Calculated properties

- Ta4Ir5Sb5 (I-4, no. 82): DFT (PBEsol) formation energy from the elements -0.45 eV per atom
- C14H20MnN2S10 (P-1, no. 2): r2SCAN meta-GGA hole eff. mass (directional harmonic avg.) 1.625 mₑ, largest atomic spin magnetic moment 4.435 μ_B
- Gd2Au2In (P4/mbm, no. 127): DFT (PBEsol) electronic density of states near the Fermi level (within about 0.2 eV) 0.726 states/eV per atom, spin polarisation of the electronic states near the Fermi level -17.90 %, modulus of rigidity (Hill average) 34.81 GPa, E_VRH 92.06 GPa, stiffness matrix element C11 123.1 GPa, stiffness matrix element C12 69.33 GPa
- CsNa2TaSe3O (Cm, no. 8): HSE06 hybrid DFT calculated electronic band gap 3.42 eV